| Formula | Symmetry | Case | Method | Change in total relaxation volume on association of the two defects [Å3] | Largest displacement among the host lattice atoms [Å] | net Bader charge of fluorine [e] | Closest F-Ru contact [Å] | Offset Δr(F) from the lattice site [Å] | net Bader charge of oxygen [e] |
|---|---|---|---|---|---|---|---|---|---|
| Ru | P63/mmc | F-O pair (F off-centre on a vacant Ru site and interstitial O), 96-site supercell, 3.32 Å apart, sharing no host neighbours, F beside 3 Ru, O beside 4 Ru | DFT (r2SCAN) | -0.2 | 0.37 | -0.69 | 2.19 | 0.69 | -0.97 |